Calculated properties

Q: What does rev-vdW-DF2 give for monoclinic Ni2PAsSe6 (Cm) (-2.4% (001) biaxial strain)?
A: The atomic volume is 20.3 Å³/atom.